Computed values

wurtzite zinc telluride (P6_3mc), substitutional indium impurity at the zinc site (InZn) by r2SCAN+rVV10 with HSE06 band edges (remark: further charges may be stable) → transition level above valence band (+1/-1) 1.69 eV, transition level below conduction band (+1/-1) 0.65 eV
β-Ga2O3 (C2/m), C on O's site next to interstitial Ga by HSE06 → transition level above valence band (+3/+1) 1.96 eV, transition level below conduction band (+3/+1) 2.23 eV
bixbyite diindium trioxide (Ia-3), interstitial fluorine neighboring a substitutional hafnium impurity at the indium site (F(i)–Hf(In)) by PBE0 (remark: Hf_In–F_i can rearrange into a lower defect) → transition level above valence band (+1/0) 1.09 eV
GeS2 (I-42d), Ho on Ge's site by HSE06 (remark: 4f levels left out) → transition level above valence band (+3/-1) 1.02 eV, transition level below conduction band (+3/-1) 2.68 eV